Calculated properties

Task: estimate the DFT-r2SCAN result for CuGa₂AsSe₂ (space group I4̄m2).
Answer: calculated density 5.45 g/cc, energy relative to competing phases 12 meV/atom and E_coh 3.44 eV atom⁻¹